DFT results

At the PBEsol on HSE06 geometries level, a C-for-O substitution neighboring a F-for-O substitution in beta-gallium oxide (charge 0, spin 1/2, on the O site with 3 Ga at a mean 1.91 Å and the O site with 3 Ga at a mean 1.87 Å, about C1 symmetry, nucleus: Ga with 3 O at 1.87 to 1.91 Å and 1 C at 1.89 Å, 1.89 Å from the atom with the most spin) (remark: this charge is never the stable one) shows a ⁶⁹Ga nuclear quadrupole coupling eQV_zz/h of -39.2 MHz and a local spin population from Voronoi analysis of 0.015 electrons.
At the r2SCAN on HSE06 geometries level, a Mg-for-Ga substitution neighboring a N vacancy in GaN (gallium nitride) (charge +1, spin 1/2, about Cs symmetry, nucleus: Ga with 4 N at 1.93 to 2.00 Å, 6.25 Å from the atom with the most spin) (remark: this charge is never the stable one) shows a ⁶⁹Ga nuclear quadrupole coupling eQV_zz/h of 14.8 MHz and a local spin population from Voronoi analysis of 0.004 electrons.
At the r2SCAN on HSE06 geometries level, Cr on Ga's site in InGaZnO4 (space group P2/m) (Ga and Zn ordered in rows, charge +2, spin 1/2, about Cs symmetry, nucleus: Ga with 5 O at 1.86 to 2.10 Å, 3.33 Å from the atom with the most spin, mean of 2 alike) shows a ⁶⁹Ga nuclear quadrupole coupling eQV_zz/h of 24.9 MHz and a local spin population from Voronoi analysis of 0.000 electrons.